Computed values

tetragonal GaLa₂Si₂ [P4/mbm] by PET-OMat-S (machine-learned potential) (remark: without LO-TO splitting) → top zone-centre optical mode 382 cm^-1
trigonal Ag₂Rh₃Sb [P3̄m1], +2.4% biaxial strain parallel to (0001), zero out-of-plane strain by DFT (PBEsol) (remark: without LO-TO splitting) → top zone-centre optical mode 208 cm^-1